Crystal	Symmetry	Theory	Result
Mo1 N2 V1	P312	HSE06	volume per atom 9.1 Å^3/atom
GaB2NAs2	P3m1	r2SCAN	G_VRH 117.5 GPa; Hill-averaged Young's modulus 277.8 GPa; elastic stiffness constant C11 326.2 GPa; elastic stiffness constant C12 59.93 GPa; elastic stiffness constant C13 45.45 GPa